Computed values

## silicon (111) surface with one OH bonded to every outermost atom, Si atom (in C3H9Si; bonded to 3 C, and to O of the surface) of the adsorbed product of the step O-H* + SiMe3(NMe2) → O-SiMe3* + HNMe2, surface coverage 0.87 nm⁻²
r2SCAN+rVV10 results
remark: an idealized termination; the product may have lower forms
shortest bond length Si-C: 1.86 Å
longest bond length Si-C: 1.87 Å
bond length Si-O (to the surface): 1.65 Å
height above the adsorbate-free surface's top heavy atom: 1.7 Å

## aqueous oxidation of the Si-Si bond of SiHF-Si on an edge of a ten-atom cage cut from silicon and capped with H, as on a (100) face (a cluster model of silicon) by peracetic acid, multistep oxidation in 1 M etchant with 3 extra explicit solvent waters
ωB97M-V/SMD//B3LYP-D4 results
remark: this method missed its lab check; a structure keeps a stray imaginary mode
Gibbs energy of the second transition state relative to the separated reactants (Si-O forms, Si-Si breaks, O-O breaks and 2 H transfers, 25 °C): 66.3 kJ/mol

## ZnInGaO4 (R3m), Y substituting for In (Y_In), ordered structure, neutral charge state, defect concentration 1×10²⁰ cm⁻³
PBEsol (partly with r2SCAN force constants) + T-matrix and Boltzmann transport results
remark: the same calculation in r2SCAN missed its lab check; the real, disordered material conducts heat much less well
mean phonon-defect scattering rate (0.5 THz): 0.0029 ns⁻¹
mean phonon-defect scattering rate (1 THz): 0.044 ns⁻¹
mean phonon-defect scattering rate (1.5 THz): 0.22 ns⁻¹
mean phonon-defect scattering rate (2 THz): 0.69 ns⁻¹
mean phonon-defect scattering rate (3 THz): 7.9 ns⁻¹
mean phonon-defect scattering rate (4 THz): 7.8 ns⁻¹

## ligand-exchange pathway from SiH2I2 + BH3 to SiH3I + BH2I in the gas phase
ωB97M-V//ωB97X-D3(BJ) results
remark: not checked against measurements
activation enthalpy at 298 K (from separated reactants, singlet path): 40.5 kJ/mol

## clean Ru(0001) surface, surface Ru atom (bonded to 9 Ru, and to C of the adsorbate; level with the adsorbate-free surface's top heavy atom; one of 3 alike) beside the adsorbed product of the step NMe2* → NMe* + CH3* (earlier: NMe2 is adsorbed alone), surface coverage 0.99 nm⁻²
r2SCAN+rVV10 results
remark: the product may have lower forms
shortest bond length Ru-Ru: 2.58 Å
longest bond length Ru-Ru: 2.77 Å
bond length Ru-C (to the adsorbate): 2.30 Å

## clean W(110) surface, reaction MoF6 → MoF5* + F* at a full inhibitor layer of pyridine (bound by pyridine → C5H4N* + ½ H2; 4.7 per nm²), less one molecule per cell,, 1.48 nm² of surface per supercell
optB88-vdW//r2SCAN+rVV10 results
remark: not checked against measurements; the inhibitors move aside, over an unknown barrier
reaction energy (from the separated reactants to the adsorbed products): -3.14 eV

## Σ5 (310)[001] symmetric tilt grain boundary in fluorite CoSi2
PBEsol + Landauer transport results
remark: the same calculation in r2SCAN missed its lab check on pure metals' clean boundaries; a lower structure may exist
specific resistance: 2.23 fΩ m²
mean electron reflection probability: 64.3 %
Landauer conductance per area: 0.2884 ×10¹⁵ S/m²

## amorphous Ga-Zn mixed oxide with a molar Ga-to-Zn ratio of 1:5, O atom (bonded to 1 Ga and 2 Zn; 3.36 Å from the defect) at an O vacancy holding one H (charge -1; as H on metal; the missing O was bonded to 4 Zn; nearest metals Zn at 1.4 Å, Zn at 1.6 Å, Zn at 1.8 Å, Zn at 2.2 Å and Zn at 3.6 Å)
r²SCAN results
remark: such values missed their lab check; a learned potential made the glass; metals trap two of the electrons, and in HSE06 such forms are almost never as stable as charge +1
quadrupole coupling C_Q of ¹⁷O: 4.72 MHz
field-gradient asymmetry η: 0.58

## single gas-phase pair of neutral C and Y atoms, lowest electronic state found, head-on collision, vs. center-of-mass energy
scalar-relativistic r2SCAN results
remark: not checked against measurements
distance of closest approach (at 1000 eV): 0.3952 Å
distance of closest approach (at 3000 eV): 0.2485 Å

## gas-phase dissociation BEt → B + C2H5
CCSD(T)//ωB97X-D3(BJ) results
remark: not checked against measurements
bond dissociation energy at 0 K: 3.69 eV

## bimolecular surface step from Al(CH3CH(CH2)CH3)2* + TiBr4* to Al(CH3CH(CH2)CH3)2Br* + TiBr3* on Al3Ti(110) terminated by Al atoms
rev-vdW-DF2 results
remark: this method puts whole depositions too far uphill; the program warned about an electronic state
reaction energy (each species adsorbed separately): 0.25 eV

## an O vacancy in amorphous In-Ga-Zn oxide (In:Ga:Zn = 1:1:4), 156-atom sample no. 5
HISS + transition-state theory with r2SCAN prefactors results
remark: a learned potential made the glass; not checked against measurements; the highest saddle's energy is only estimated; corrected for the glass's own relaxation
activation energy of the defect's diffusivity (charge +2, 100 to 400 °C): 1.46 eV
log10 of the diffusivity's Arrhenius prefactor in cm²/s (charge +2, 100 to 400 °C): -1.5

## SiCl on Rh(211), slab area 1.07 × 10⁻¹⁴ cm² per cell
rev-vdW-DF2 results
remark: the surface itself rearranges
work function (11.2 per nm²): 5.19 eV
mean Bader charge per adsorbate (11.2 per nm²): 0.69 e

## amorphous SiO2 with 4.1 F atoms/nm², surface O atom (bonded to 2 Si; 2.7 Å below the surface's top heavy atom; one of 14 alike)
r2SCAN ΔSCF on r2SCAN+rVV10 geometries results
remark: its lab check passed, but had no case like this; one small patch, and a learned potential made the glass; the surface is metastable, as it has a lower form
core-level O 1s binding energy (from the vacuum level, calibrated to one measured line): 538.83 eV
core-level O 1s binding-energy shift (relative to the substrate's own line): 0.02 eV
initial-state part of the O 1s shift (relative to the substrate's own line): 0.00 eV
final-state (screening) part of the O 1s shift (relative to the substrate's own line): 0.02 eV

## surface-chlorinated monoclinic HfO2(-111) (Cl coverage: 9.2 atoms/nm²), reaction Hf* + 4 Cl* + 2 CH3SH(g) → Hf vacancy + HfCl2(SCH3)2(g) + 2 HCl(g) at a top Hf atom (originally bonded to 4 O and 3 Cl), periodic surface cell, 1.31 nm² in area
HSE06-D3(BJ)//r2SCAN+rVV10 results
remark: r2SCAN+rVV10 missed its lab check on which materials etch; includes the strain of a crowded layer; may include a rearrangement of the surface
overall reaction energy per atom removed: 3.19 eV

## hafnon (HfSiO4), Y substituting for Si (Y_Si)
r2SCAN with HSE06 band edges + a polaron self-interaction correction results
remark: this method missed its lab check on levels
zero phonon line (electron capture at charge 0): 5.03 eV
relaxation energy (electron capture at charge 0): 1.43 eV
mean phonon energy (electron capture at charge 0): 87 meV
lower bound on the Huang Rhys factor (electron capture at charge 0): 16.4
classical barrier to nonradiative capture (electron capture at charge 0): 2.25 eV
emission width at 300 K (electron capture at charge 0): 0.86 eV

## amorphous In-Ga-Zn-O (In:Ga:Zn = 4:1:1), Zn atom (neighbours O at 1.87, 1.90, 2.00 and 2.11 Å; nearest metal In at 2.90 Å), undefected host, quenched structure no. 1
r2SCAN ΔSCF results
remark: not checked against measurements; a learned potential made the glass
core-level Zn 2p binding-energy shift (relative to its element's mean in the defect-free film): 0.10 eV

## oxygen vacancy near the a-Al2O3/a-SiO2 interface, 6.1 Å into the amorphous SiO2 from interface 1, total charge 0, reaction: among the atoms of Si-Si + H2, a step that breaks H-H and forms Si-H and Si-H
RPBE results
remark: one path at one site in one model; a more direct path may be much lower; may include a change elsewhere in the stack; not checked against measurements
forward barrier: 1.22 eV
reverse barrier: 3.77 eV

## gaseous Mo(OSi(OSiH3)3)(OH)Br2
ωB97M-V//ωB97X-D3(BJ) results
ground-state spin multiplicity: 3

## single gas-phase pair of neutral In and Pt atoms, lowest electronic state found, head-on collision, vs. center-of-mass energy
scalar-relativistic LDA results
remark: not checked against measurements; lacks spin-orbit coupling, which matters here
distance of closest approach (at 1 eV): 1.872 Å
distance of closest approach (at 3 eV): 1.816 Å
distance of closest approach (at 10 eV): 1.685 Å
distance of closest approach (at 30 eV): 1.500 Å
distance of closest approach (at 100 eV): 1.246 Å

## a (110) superlattice of rutile TiO2 and SiO2, 3 and 1 cation planes in turn, stress-free, space group Pmma, the ideal rutile cell's axes a ≤ b
r2SCAN+rVV10 results
remark: this method missed its lab check; functionals give different space groups; undoped rutile TiO2 comes out much too soft
soft-mode frequency along a: 116 cm-1
soft-mode frequency along b: 116 cm-1
soft-mode frequency along c: 78 cm-1
soft-mode share of the ionic permittivity along a: 0.13
soft-mode share of the ionic permittivity along b: 0.13
soft-mode share of the ionic permittivity along c: 0.41

## dissociation of adsorbed CH3C(CH)OH into adsorbed CH3C(CH)O and H on Ir(111)
harmonic transition-state theory on RPBE//rev-vdW-DF2 results
log10 of the forward rate constant in s⁻¹ (200 °C): 12.8
log10 of the forward rate constant in s⁻¹ (300 °C): 13.0
log10 of the forward rate constant in s⁻¹ (400 °C): 13.1
log10 of the backward rate constant in s⁻¹ (300 °C, per site at unit coverages): 5.5

## the reactant complex of the gas-phase oxidative addition Mo(CH2CHCH2)Cp(CO) + SiH4 → MoH(CH2CHCH2)(SiH3)Cp(CO), singlet
r2SCAN-D4//ωB97X-D3(BJ) results
remark: not checked against measurements
enthalpy at 298 K relative to the separated reactants: -3.2 kJ/mol

## a-Si3N4 slab terminated by NH2 (4.3 nm⁻²) and NH (4.3 nm⁻²), HfCl4 adsorbed on a full inhibitor layer of acetic acid (bound by AcOH + NH2* → C2H3O2* + NH3; 4.3 per nm²), less one molecule per cell,, 1.16 nm² slab cell, gas phase at 10 Pa
transition-state theory on ωB97M-V//r2SCAN+rVV10 results
remark: not checked against measurements; one patch of a glass that a learned potential made; the slab has a lower form; with estimated vibrations
log10 of the equilibrium fractional coverage by the intact molecule, ignoring reactions (250 °C): 0.0

## boron-doped GaN, hexagonal BN-like polymorph with planarity enforced, 16.7% cation-site doping, Ga40B8N48 SQS supercell, one configuration, coherent with wurtzite (0001) at -3% biaxial strain
HSE06 on r2SCAN+rVV10 geometries results
remark: not checked against measurements
highest filled level relative to the wurtzite film's (aligned at the anions): -0.34 eV
lowest empty level relative to the wurtzite film's (aligned at the anions): -0.91 eV

## MgO (Fm-3m), Cr substituting for Mg (Cr_Mg), charge state +1, 3 unpaired electrons
r²SCAN results
distance from Cr to O (the 6 nearest O): 2.03 Å
stretching force constant between Cr and O (the 6 nearest O): 4.1 eV/Å²

## GaSb (F-43m), Lomer dislocation, Burgers vector 1/2⟨110⟩, line along ⟨110⟩, glide plane (001), core structure: 5/7 ring, dipole array with cores 22 Å apart
dielectric-dependent r2SCAN hybrid on r2SCAN geometries results
remark: the same calculation in HSE06 missed its lab check; the cell has little or no gap, so it may not be converged; an electronic state is unsure; the crystal between the cell's cores is strongly sheared
highest filled level above the bulk valence band (over both cores, with a bulk gap of 0.7 eV): 0.14 eV
lowest empty level above the bulk valence band (over both cores, with a bulk gap of 0.7 eV): 0.29 eV

## amorphous In-Ga-Zn oxide (In:Ga:Zn = 2:1:1), Zn atom (bonded to 4 O at 1.89 to 2.04 Å) (the higher in coupling of 2 such), defect-free, quenched sample 7
LAK on r2SCAN geometries results
remark: such values missed their lab check; a learned potential made the glass; the sign means little, as η is near 1
quadrupole coupling C_Q of ⁶⁷Zn: -15.6 MHz

## the first intermediate in the aqueous cleavage of the Y-O bond of Y(OH)2(H2O)-OSi(OH)3 (a cluster model of a silicate of Y) by HF with H3O⁺, 3 further explicit waters, etchant at 1 mol/L, its parts already together, a path on which the metal first binds the new group; at this point: with the bond whole and a new group other than water on the metal
B3LYP-D4/C-PCM results
Y-O distance (bond to the leaving group): 2.169 Å
Y-F distance (new bond): 2.162 Å
angle between the new bond and the bond to the leaving group: 98 degrees

## reaction Mo(CH2CHCH2)Cp(CO)2* + O* → Mo(CH2CHCH2)(CO)2* + cyclo[CH(O)CHCHCHCH]* on Mo(321)
harmonic transition-state theory on RPBE//rev-vdW-DF2 results
remark: the barrier may be far too high, as the path may not begin at the reactant's lowest pose; only an estimate, as no saddle converged
log10 of the forward rate constant in s⁻¹ (200 °C, per site at unit coverages): -28.4
log10 of the forward rate constant in s⁻¹ (300 °C, per site at unit coverages): -21.0
log10 of the forward rate constant in s⁻¹ (400 °C, per site at unit coverages): -15.8
log10 of the backward rate constant in s⁻¹ (300 °C, per site at unit coverages): -20.6

## fluorinated wurtzite ZnO(10-10), with 11.9 F per nm², ligand transfer F* + NbCl5 → Cl* + NbFCl4, which hands Cl to a top Zn atom (originally bonded to 4 F and 1 O), 1.34 nm² cell
r2SCAN+rVV10 results
remark: not checked against measurements; the surface is metastable, as it has a lower form
reaction energy (from the separated reactants to the separated products): -0.78 eV
reaction energy (from the separated reactants to the adsorbed products, before desorption): -1.93 eV
desorption energy of the gaseous product: 1.15 eV

## substitutional hydrogen on an oxygen site, H_O, in amorphous indium gallium zinc oxide (In:Ga:Zn = 3:1:2), one H–Ga bond (1.60 Å) and one H–In bond (2.18 Å), first O neighbour of H at 2.56 Å, defect in the +1 charge state
r²SCAN results
remark: a learned potential made the glass; this method's wavenumbers just missed their lab check
highest harmonic wavenumber of H: 1770 cm-1
Bader charge of H: -0.44 e